Calculated properties

compound; space group; system; functional; calculated band gap [eV]; observed
zircon-type YAsO4(110) slab; -; film thickness 10.0 Å; HSE06@PBE; 5.54; -
ZrO2(100) slab; No. 29; film thickness 10.6 Å; DFT (PBEsol); 3.71; ZrO2 (phase not stated): band gap 5.8 eV (gate oxide)